compound & case & theory & remark & Ru 3d5/2 binding energy shift relative to the substrate peak [eV] \\
\hline
bare, unpassivated (110) RuAl & surface Ru atom (bonded to 6 Al and 4 Ru, and to Si and I of the adsorbate; 0.2 Å above the adsorbate-free surface's top heavy atom) beside reacted SiH2I2 (split into SiH (on Ru), H (on Ru), I (on Ru) and I (on Al and Ru)), 1.00 nm⁻² coverage & PBEsol ΔSCF on r2SCAN+rVV10 geometries & its lab check passed, but had no case like this; other products may be lower & 0.39 \\